According to PET-OMat-S (machine-learned potential), Al$_2$PBi in R3m ((11$\bar{2}$0) biaxial strain, ε = +0.75%) has a strain energy of 0.920 meV per atom and an avg. in-plane stress (+ = tension) of 0.755 GPa.